1. NbAl [P4/nmm]: PBEsol electrical resistivity at 300 K 32 μΩ cm